{"formula": "Au2YGe2", "sg": "I4/mmm", "xc": "PET-OMAD-S (machine-learned potential)", "remark": "without LO-TO splitting", "maximum zone-center phonon frequency (no LO-TO splitting) [cm-1]": 280}
{"formula": "ordered Mg0.5Zn0.5Se0.25Te0.75", "sg": "P-4m2", "xc": "GGA-PBEsol", "remark": "without LO-TO splitting", "maximum zone-center phonon frequency (no LO-TO splitting) [cm-1]": 308}
{"formula": "chalcopyrite cadmium silicon diarsenide", "xc": "r²SCAN", "formation energy [eV per atom]": -0.20, "lab value": "formation enthalpy -74.5 kJ/mol"}
{"formula": "Ag2HgSnS3Se", "sg": "Cm", "case": "-1% uniaxial strain along [010]", "xc": "GGA-PBEsol", "remark": "without LO-TO splitting", "maximum zone-center phonon frequency (no LO-TO splitting) [cm-1]": 323}
{"formula": "Mg3ZnO4", "sg": "P-6m2", "case": "at 3 GPa", "xc": "WC", "average volume per atom [A^3/atom]": 11.0}
{"formula": "ordered Hf0.5Zr0.5PtGa2", "sg": "Amm2", "xc": "r2SCAN+rVV10", "mean density of states in a window of roughly ±0.2 eV centred on EF [states/eV per atom]": 0.346}
{"formula": "Ga2Mg2Se5", "sg": "P-3m1", "xc": "HSE06+D3(BJ)", "calculated minimum direct band gap [eV]": 1.460}
{"formula": "ordered Cd0.5Hg0.5S0.25Se0.25Te0.5", "sg": "Cmm2", "xc": "Stillinger-Weber (force field)", "B0 [GPa]": 48}
{"formula": "SnPt2Ir", "sg": "P4/mmm", "xc": "PET-OMat-S (machine-learned potential)", "remark": "without LO-TO splitting", "maximum zone-center phonon frequency (no LO-TO splitting) [cm-1]": 175}
{"formula": "TiScMg", "sg": "I4mm", "xc": "PET-MAD-S 1.6 (machine-learned potential)", "elastic modulus C44 [GPa]": 50.84, "Poisson's ratio νH in the Hill approximation": 0.281, "polycrystalline longitudinal sound velocity [km s⁻¹]": 5.628, "polycrystalline transverse sound velocity [km s⁻¹]": 3.107, "θD from elastic constants [K]": 371.6}
{"formula": "AuRbKBr3Cl", "sg": "Pm", "xc": "N12", "mean density of states in a window of roughly ±0.4 eV centred on EF [states/eV per atom]": 0.330, "excess enthalpy over a mechanical mixture of Amm2 Rb2AuBr3Cl and Amm2 K2AuBr3Cl [meV atom⁻¹]": 0.093}
{"formula": "ZrCa6Se8", "sg": "Fm-3m", "case": "under biaxial strain of +2.4% in the (111) plane, other dimensions fixed", "xc": "GGA-PBEsol", "remark": "without LO-TO splitting", "maximum zone-center phonon frequency (no LO-TO splitting) [cm-1]": 249}